We ran r²SCAN+rVV10 on the band of the O-C stretch of CH3 bonded to O (mixed with the Si-O stretch of O bonded to C and Si; 2 modes per cell) at the reacting site after the step Si-H* + SiPh(OMe)3 → Si-SiPh(OMe)2* + MeOH on Si(100)-(2×1) with the dangling bond of each dimer atom saturated by H (cell area 1.2 nm²) (remark: the product may have lower forms) and found that its mean length of the stretching bonds is 1.423 Å, its Cartesian force constant between the bond's two atoms (along the bond) is 20.4 eV/Å² and its share of the named motion in the band is 73 %.
When the band of the antisymmetric Mo-O stretch of O bonded to In and Mo (2 modes per cell) at the reacting site after the step MoO2Cl2 → MoO2Cl* + Cl* on bixbyite In2O3(111), clean surface (cell area 1.8 nm²) is calculated with rev-vdW-DF2 (remark: other bonds also changed, which the equation doesn't show; the product may have lower forms), the mean length of the stretching bonds is 1.749 Å.
When the band of the C-C stretch of CH3 bonded to C (mixed with the N-C stretch of CH3 bonded to N; N-C stretch of CH2 bonded to C and N; the 2nd highest in wavenumber of 3 such; one mode per cell) at the reacting site after the step O-H* + Hf(NEtMe)4 → O-Hf(NEtMe)3* + HNEtMe on Ge(100)-(2×1) with 0.5 ML OH and 0.5 ML H (one of each on every dimer, OH all on one side of the row) (cell area 1.3 nm²) is calculated with rev-vdW-DF2 (remark: the product may have lower forms), the mean length of the stretching bonds is 1.530 Å.
We ran rev-vdW-DF2 on the band of the N-C stretch of CH3 bonded to N (mixed with the C-C stretch of CH3 bonded to C; the 3rd highest in wavenumber of 3 such; 2 modes per cell) at the reacting site after the step N-H* + Hf(NEtMe)4 → N-Hf(NEtMe)3* + HNEtMe on AlN(10-10), with one NH2 on each top Al and one H on each top N (0.9 nm² cell) (remark: the product may have lower forms) and found that its mean length of the stretching bonds is 1.463 Å.